Calculated properties

SiH4 adsorbed on the Si-precovered (13.7 nm⁻²), Co/Si-terminated (100) surface of CoSi, 1.17 nm² cell by rev-vdW-DF2 → net QTAIM charge on the adsorbate -0.04 e, change in work function due to adsorption 0.00 eV, upper end of the adsorbate's harmonic vibrational spectrum 2167 cm⁻¹
RuH2(PF3)4 adsorbed on Ru(0001) with a precoverage of 1.9 PF3 nm⁻², 1.59 nm² cell by rev-vdW-DF2 (remark: an adsorbed state may be short-lived; it may split as it lands) → net QTAIM charge on the adsorbate -0.03 e, change in work function due to adsorption -0.61 eV, upper end of the adsorbate's harmonic vibrational spectrum 1919 cm⁻¹
H2O adsorbed on Rh(111) precovered with 1.3 hfac per nm², 1.57 nm² cell, hfac: hexafluoroacetylacetonate by rev-vdW-DF2 → net QTAIM charge on the adsorbate 0.13 e, change in work function due to adsorption -0.18 eV, upper end of the adsorbate's harmonic vibrational spectrum 3510 cm⁻¹
AlI2 adsorbed on Al-terminated D023-ZrAl3(110) by rev-vdW-DF2 (remark: some starts fell apart, so it may be short-lived) → net QTAIM charge on the adsorbate -0.70 e, work function shift on adsorption at 1 adsorbate per 1.47 nm² 0.16 eV, upper end of the adsorbate's harmonic vibrational spectrum 315 cm⁻¹
SiF4 on Si-precovered (14.8 nm⁻²), Si-terminated Mo3Si(110), 1.35 nm² cell by rev-vdW-DF2 (remark: the layer has a lower arrangement that the search missed) → net QTAIM charge on the adsorbate -0.06 e, change in work function due to adsorption -0.03 eV, upper end of the adsorbate's harmonic vibrational spectrum 983 cm⁻¹
Pt(CH3)2(CO)2 adsorbed on Si-terminated PtSi(011) (axes b < a < c) precovered with 5.7 Cl per nm², 1.58 nm² cell by rev-vdW-DF2 (remark: the surface itself rearranges) → net QTAIM charge on the adsorbate 0.01 e, change in work function due to adsorption 0.02 eV, upper end of the adsorbate's harmonic vibrational spectrum 3042 cm⁻¹
(dimethylamino)trimethylsilane (DMATMS) adsorbed on the bare InAs(110) surface, coverage 0.64 per nm², intact by r2SCAN+rVV10 → net atoms-in-molecules (Bader) charge on the adsorbate 0.05 e, adsorption-induced vacuum level shift -0.78 eV
MoBr2 adsorbate on a Mo/Si-terminated (110) slab of tetragonal MoSi2 by rev-vdW-DF2 → net QTAIM charge on the adsorbate -0.64 e, work function shift on adsorption at 1 adsorbate per 1.25 nm² 0.18 eV, upper end of the adsorbate's harmonic vibrational spectrum 258 cm⁻¹
CO2* on O-precovered Ir(211), 5.5 O nm⁻², 1.09 nm² cell by rev-vdW-DF2 → net QTAIM charge on the adsorbate -0.03 e, change in work function due to adsorption -0.09 eV, upper end of the adsorbate's harmonic vibrational spectrum 2324 cm⁻¹
SiH2CH3 adsorbed on Ni-terminated δ-Ni2Si(100) (axes b < a < c) precovered with 5.7 CO per nm², 1.05 nm² cell by rev-vdW-DF2 (remark: the layer rearranges into a higher form than its reference, and a lower one may exist) → net QTAIM charge on the adsorbate 0.22 e, change in work function due to adsorption -0.32 eV, upper end of the adsorbate's harmonic vibrational spectrum 3071 cm⁻¹
AlH(CH3)2Cl on the θ-CuAl2(101) surface terminated by Al and Cu by rev-vdW-DF2 (remark: a bond is so stretched that an adsorbate may be little more than its pieces) → net QTAIM charge on the adsorbate -0.76 e, work function shift on adsorption at 1 adsorbate per 1.41 nm² -0.02 eV, upper end of the adsorbate's harmonic vibrational spectrum 2998 cm⁻¹
SiHCl2 on Si-terminated TaSi2(10-12) with a preadsorbed CH3 density of 7.9 × 10¹⁴ cm⁻², 1.53 nm² cell by rev-vdW-DF2 (remark: the surface itself rearranges; the layer rearranges into a higher form than its reference, and a lower one may exist; an adsorbed state may be short-lived; the layer has a lower arrangement that the search missed) → net QTAIM charge on the adsorbate -0.72 e, change in work function due to adsorption 0.33 eV, upper end of the adsorbate's harmonic vibrational spectrum 1542 cm⁻¹
atomic I adsorbed on Si-terminated NbSi2(10-12) precovered with 13.7 Si per nm², 1.53 nm² cell by rev-vdW-DF2 (remark: the surface itself rearranges; the layer has a lower arrangement that the search missed) → net QTAIM charge on the adsorbate -0.47 e, change in work function due to adsorption 0.21 eV, upper end of the adsorbate's harmonic vibrational spectrum 138 cm⁻¹
Ta(NtBu)(NEt2)3 adsorbed on bare In0.5Ga0.5As(110), coverage 0.51 per nm², intact by r2SCAN+rVV10 (remark: the alloy is an ordered stand-in) → net atoms-in-molecules (Bader) charge on the adsorbate 0.04 e, adsorption-induced vacuum level shift -1.00 eV
atomic N adsorbed on AlN(0001), with three F for every four top Al atoms, coverage 1.00 per nm² by r2SCAN+rVV10 (remark: the slab has an unscreened polarization field; a bond of the surface opens) → net atoms-in-molecules (Bader) charge on the adsorbate -1.07 e, adsorption-induced vacuum level shift -0.41 eV, absolute Hirshfeld spin moment of the adsorbate 0.60 μ_B
MoCl5 adsorbed on fluorinated rutile TiO2(110) with 5.2 terminal and 5.2 bridging F per nm², coverage 0.87 per nm², intact by r2SCAN+rVV10 (remark: the gap nearly closes, so it's sensitive to the cell and method; the surface is metastable, as it has a lower form) → net atoms-in-molecules (Bader) charge on the adsorbate 0.35 e, adsorption-induced vacuum level shift -0.45 eV, absolute Hirshfeld spin moment of the adsorbate 0.61 μ_B